Simulation summary

1. TiN(100) with 2 O substituted for each N at 1.4 per nm², from the bare surface, recoil ejection of TiO2 from the surface, outward-normal kick to the whole TiO2 group incl. shared ligands, 4 Ti-N and 4 O-Ti bonds to the surface, Ti 1.65 Å below the highest atom, 0.71 nm² cell, 0 K, one trajectory, 13.15 eV recoil: r²SCAN molecular dynamics perpendicular kinetic energy E⊥ of TiO2 at 9.37 fs 11.93 eV, perpendicular kinetic energy E⊥ of TiO2 at 19.65 fs 9.42 eV, perpendicular kinetic energy E⊥ of TiO2 at 31.22 fs 6.88 eV, perpendicular kinetic energy E⊥ of TiO2 at 44.32 fs 4.96 eV, perpendicular kinetic energy E⊥ of TiO2 at 59.04 fs 3.85 eV, perpendicular kinetic energy E⊥ of TiO2 at 77.97 fs 2.76 eV